formula  symmetry  system  functional  remark  result
CaPd₂NiGa₄  R-3m  Co-for-Pd substitution, 1 in every 8 substituted  r2SCAN  -  density of states within about 0.4 eV of the Fermi level 0.402 states/eV per atom
Sr2MgPd3Ge4  P-4m2  -  optB88-vdW  -  density of states within about 0.4 eV of the Fermi level 0.478 states/eV per atom
Ca₂RhAu₃Ga₄  P-4m2  -  PBEsol  -  density of states within about 0.4 eV of the Fermi level 0.417 states/eV per atom
TaW₃Se₆Te₂  P3m1  P-for-Se substitution (site 6 of 6), 1 in every 18 substituted  HSE06+D3(BJ)  doubtful: the cell isn't fully relaxed  density of states within about 0.4 eV of the Fermi level 0.262 states/eV per atom
TaFeAs  Pnma  -  r2SCAN  -  density of states within about 0.4 eV of the Fermi level 0.463 states/eV per atom
VSnS₂Se₂  P-3m1  Ga-for-vanadium substitution, 1 in every 4 substituted  PBEsol+SOC  -  density of states within about 0.4 eV of the Fermi level 0.400 states/eV per atom; net spin moment of the cell 2.083 μB; largest spin moment on one atom 0.896 μB; largest orbital moment on one atom, in size 0.017 μB
D024 TiPt₃  P6₃/mmc  W-for-Ti substitution (site 1 of 2), 1 in every 8 substituted  HSE06  -  density of states within about 0.4 eV of the Fermi level 0.302 states/eV per atom
HfRhPtZn  I-4m2  Ni-for-Pt substitution, 1 in every 8 substituted  r2SCAN+rVV10  -  density of states within about 0.4 eV of the Fermi level 0.288 states/eV per atom
MoBiO₄  Pnc2  neutral antisite Bi on the Mo sublattice, calculated in a cell of 24 atoms  HSE06  -  density of states within about 0.4 eV of the Fermi level 0.097 states/eV per atom; spin polarisation near the Fermi level 88.37 %; net spin moment of the cell 1 μB; largest spin moment on one atom 0.259 μB
MoCr4  I4/m  -  LDA  doubtful: the average over energy may be far from the value at the Fermi level itself, and can even change the other way  density of states within about 0.4 eV of the Fermi level 0.818 states/eV per atom
ordered Sn₀.₁Si₀.₄Ge₀.₅  R3m  Ga-for-Si substitution (site 1 of 4), 1 in every 16 substituted  LDA  -  density of states within about 0.4 eV of the Fermi level 0.091 states/eV per atom
Ag3AuSe2  R32  -  PBEsol  -  density of states within about 0.4 eV of the Fermi level 0.096 states/eV per atom
ordered Hf₀.₅Zr₀.₅Ir₂Zn  P4/mmm  Sc-for-Zr substitution, 1 in every 4 substituted  HSE12s  doubtful  density of states within about 0.4 eV of the Fermi level 0.126 states/eV per atom
TiAu₄  I4/m  -  r2SCAN  doubtful: the average over energy may be far from the value at the Fermi level itself, and can even change the other way  density of states within about 0.4 eV of the Fermi level 0.712 states/eV per atom
La₂BiO₂  I4/mmm  Mg-for-Bi substitution, with 20% magnesium  MS0  -  density of states within about 0.4 eV of the Fermi level 0.211 states/eV per atom
NiAs-type aluminium arsenide  -  -  MS2  -  density of states within about 0.4 eV of the Fermi level 0.198 states/eV per atom